When zinc-site indium in zincblende ZnSe (charge state +1, free-carrier scattering neglected, defect concentration 1 × 10²⁰ cm⁻³) is calculated with HSE06 (partly with r2SCAN force constants) + T-matrix and Boltzmann transport (remark: the same calculation in r2SCAN missed its lab check on dopants that give free carriers; the defect's scattering is probably a little low), the lattice thermal conductivity at 300 K (free paths limited by boundaries to 20 nm) is 3.81 W/(m K), the lattice thermal conductivity at 300 K (free paths limited by boundaries to 100 nm) is 7.38 W/(m K) and the lattice thermal conductivity at 300 K (free paths limited by boundaries to 1000 nm) is 12.1 W/(m K).
When As on Ga's site in ZnInGaO4 in R3m (ordered model, neutral, 1e20 defects/cm³) is calculated with r2SCAN + T-matrix and Boltzmann transport (remark: this method missed its lab check; the real, disordered material conducts heat much less well; rough, as an atom is too loosely held to be harmonic), the lattice thermal conductivity at 300 K (along c) is 12.8 W/(m K).
When carbon-site tungsten in 4H-SiC (4H, C(h) site, q = +2, W off-site in an interstitial-vacancy-like geometry, no phonon-carrier scattering, isotropic average) is calculated with HSE06 (partly with r2SCAN force constants) + T-matrix and Boltzmann transport (remark: the same calculation in r2SCAN missed its lab check on dopants that give free carriers; the defect's scattering is probably a little low; rough, as it's largely extrapolated to long waves; from a small supercell, whose images affect the defect strongly), the lattice thermal conductivity at 300 K (1e21 defects/cm³) is 25.6 W/(m K).
We ran PBEsol (partly with r2SCAN force constants) + T-matrix and Boltzmann transport on gallium-site manganese in β-Ga₂O₃ in C2/m (Ga(oct) site, charge state 0, spin S = 4/2, [defect] = 1 × 10²⁰ cm⁻³, directional average) (remark: the same calculation in r2SCAN missed its lab check; leaves out scattering by the defect's spin or reorientation) and found that its lattice thermal conductivity at 300 K (free paths limited by boundaries to 20 nm) is 5.60 W/(m K), its lattice thermal conductivity at 300 K (free paths limited by boundaries to 100 nm) is 9.03 W/(m K) and its lattice thermal conductivity at 300 K (free paths limited by boundaries to 1000 nm) is 13.5 W/(m K).
We ran r2SCAN + T-matrix and Boltzmann transport on aluminum-site cobalt in 2H-AlN (direction-averaged, defect charge +2, carrier-phonon scattering not included) (remark: this method missed its lab check on dopants that give free carriers; the defect's scattering is probably a little low) and found that its lattice thermal conductivity at 300 K (1e17 defects/cm³) is 344 W/(m K), its lattice thermal conductivity at 300 K (1e18 defects/cm³) is 339 W/(m K), its lattice thermal conductivity at 300 K (1e19 defects/cm³) is 301 W/(m K), its lattice thermal conductivity at 300 K (1e20 defects/cm³) is 179 W/(m K) and its lattice thermal conductivity at 300 K (1e21 defects/cm³) is 70.8 W/(m K).
When interstitial Li in C in Fd-3m (neutral, 1 unpaired electron, 1e20 defects/cm³) is calculated with HSE06 (partly with r2SCAN force constants) + T-matrix and Boltzmann transport (remark: the same calculation in r2SCAN missed its lab check; leaves out scattering by the defect's spin or reorientation; from a small supercell, whose images affect the defect strongly), the lattice thermal conductivity at 300 K (free paths limited by boundaries to 20 nm) is 66.4 W/(m K), the lattice thermal conductivity at 300 K (free paths limited by boundaries to 100 nm) is 196 W/(m K) and the lattice thermal conductivity at 300 K (free paths limited by boundaries to 1000 nm) is 497 W/(m K).
We ran PBEsol (partly with r2SCAN force constants) + T-matrix and Boltzmann transport on indium-site boron in c-In₂O₃ (In site of C2 symmetry, charge state +3, 1 unpaired electrons, B displaced off the site, carrier scattering excluded, 1×10^20 cm^-3 defects) (remark: the same calculation in r2SCAN missed its lab check on dopants that give free carriers; the defect's scattering is probably a little low; leaves out scattering by the defect's spin or reorientation; rough, as an atom is too loosely held to be harmonic) and found that its lattice thermal conductivity at 300 K (with only the defect's force-constant change) is 8.44 W/(m K).
We ran PBEsol (partly with r2SCAN force constants) + T-matrix and Boltzmann transport on gallium-site cerium in wurtzite GaN in P6₃mc (charge state +1, free-carrier scattering neglected, defect concentration 1 × 10²⁰ cm⁻³) (remark: the same calculation in r2SCAN missed its lab check on dopants that give free carriers; the defect's scattering is probably a little low) and found that its lattice thermal conductivity at 300 K (perpendicular to c) is 84.6 W/(m K) and its lattice thermal conductivity at 300 K (along c) is 80.3 W/(m K).
We ran r2SCAN + T-matrix and Boltzmann transport on arsenic in an interstitial position in zincite (ZnO) (charge state +3, free-carrier scattering neglected, defect concentration 1 × 10²⁰ cm⁻³, directionally averaged) (remark: this method missed its lab check on dopants that give free carriers; the defect's scattering is probably a little low; its structure depends on the supercell's size) and found that its lattice thermal conductivity at 300 K (with only the defect's force-constant change, as if it had no mass) is 20.7 W/(m K).
We ran r2SCAN + T-matrix and Boltzmann transport on silicon-site hafnium in β-Si₃N₄ (charge state -2, free-carrier scattering neglected, defect concentration 1 × 10²⁰ cm⁻³) (remark: this method missed its lab check on dopants that give free carriers; the defect's scattering is probably a little low; this method makes the pure crystal's conductivity far too high) and found that its lattice thermal conductivity at 300 K (perpendicular to c) is 39.3 W/(m K) and its lattice thermal conductivity at 300 K (along c) is 65.1 W/(m K).